DFT results

At the AM05 level, Cs₂AgAuCl₄F₂ in #69 (remark: doubtful: it includes the strain energy of another functional's geometry) shows a mixing energy relative to Cs₂AgAuF₆ and Cs₂AgAuCl₆ in the I4/mmm structure of 12.86 meV per atom.